[r2SCAN molecular dynamics] H/Si(110) with one H atop every surface Si atom, recoil ejection of H from the surface, 50° off-normal (outward) kick at a random open azimuth to the topmost H with 1 H-Si bond to the surface, 4.133 eV, one trajectory, 1.25 nm² cell, 0 K: gain in potential energy (at 3.42 fs) = 1.41 eV, gain in potential energy (at 10.81 fs) = 3.19 eV, gain in potential energy (at 30.18 fs) = 3.49 eV, gain in potential energy (at 50.49 fs) = 3.50 eV, gain in potential energy (at 79.04 fs) = 3.50 eV